compound & space group & system & functional & remark & net moment [μB/atom] & experimental value \\
\hline
orthorhombic SrCuO2 & - & - & HSE06 & - & 0.2 & - \\
trigonal Re4S5Se3 & P3m1 & at the lattice parameters of W4S5Se3 & HSE06+D3(BJ) & - & 0.2 & - \\
monoclinic CaEuSn4 & P2/m & - & r²SCAN & - & 1.2 & - \\
tetragonal MoIrNiZn & I-4m2 & at the lattice parameters of TaIrNiZn & LAK & - & 0.2 & - \\
tetragonal MnCuZn6 & P4/mmm & (001) biaxial strain, ε∥ = +2%, ε⊥ = 0 & HSE06 & - & 0.5 & - \\
Co2NiCu3Zn3Al3 & Cmm2 & - & PBEsol & - & 0.1 & - \\
FePtNi & I4mm & +2.4% biaxial strain in the (110) plane & AM05 & - & 1.3 & - \\
Fe2BiSbO8 & Immm & +2.4% uniaxial strain along [100], other dimensions held & PBEsol & - & 0.0 & - \\
Fe3N & P6322 & - & r²SCAN & - & 1.8 & saturation moment per atom 1.51 μB (average per Fe atom) \\
La2RuAlO6 & R-3 & - & r2SCAN+SOC & - & 0.1 & - \\
orthorhombic Ta2TiFe3Co3Si3 & Imm2 & - & TM & - & 0.4 & - \\
W2VS5Te & Cm & - & r2SCAN+D3(BJ) & - & 0.1 & - \\
Y2CrN & C2/m & - & HSEsol & - & 0.8 & - \\
monoclinic Na2TiCrS4 & P2/m & - & PBEsol & doubtful: a reported test of magnetic order or of stability may not show what is said of it & 0.3 & - \\
monoclinic BaCoS2O8 & C2/m & - & HSE06 & - & 0.2 & - \\
LiRuF6 & P312 & +1% biaxial strain in the (11-20) plane & r2SCAN+D3(BJ) & - & 0.4 & - \\